LiSrP in P4/nmm, neutral Sr vacancy, 24-atom cell by DFT (PBEsol) (remark: doubtful) -> net spin moment of the cell 0.284 μB, largest spin moment on one atom 0.051 μB
Sr7CaRu4Ga4 in R3m by r2SCAN+D3(BJ)-ATM (remark: doubtful: it includes the strain energy of another functional's geometry) -> energy of formation -0.21 eV per atom
PtCu2Al2 in P3m1, neutral point defect V_Al (8-fold site), 30-atom supercell, referenced to the pure elements by r2SCAN meta-GGA -> defect formation energy 2.12 eV
Y3PdAuAgIn3 in P3, neutral point defect V_Y, 27-atom supercell, referenced to the pure elements by DFT (PBEsol) (remark: doubtful) -> defect formation energy 3.17 eV
Pt4Zn3Ga in I4/mmm, (100) surface plane, 10.0 Å thick film by HISS -> work function 4.68 eV
CsVCl6 in C2/m by r2SCAN+SOC (remark: doubtful) -> mean electron mass 3.13 electron masses
Sr2AuSb in P4/mmm by AM05 -> density of states within about 0.4 eV of the Fermi level 0.318 states/eV per atom
Si7C2Ge5 in C2 by HSE06 hybrid DFT -> computed widest gap near the Fermi level 1.071 eV, computed gap between filled and empty levels 1.071 eV
shandite-type Pd3Tl2S2 by r2SCAN meta-GGA -> density of states within about 0.4 eV of the Fermi level 0.509 states/eV per atom
Y4AlFe3I4 in Cm by rev-vdW-DF2 -> density of states within about 0.4 eV of the Fermi level 0.634 states/eV per atom, energy of mixing from YAlI and YFeI in the P-3m1 structure 8.730 meV/atom
InGa5P3As3 in Pmm2 by HSE06 hybrid DFT -> computed widest gap near the Fermi level 1.742 eV, computed gap between filled and empty levels 1.742 eV
ZrCoBC, (100) film, about 10 Å thick (on the ordered crystal's own axes), with Fe for the outermost Co by DFT (PBEsol) -> work function 4.28 eV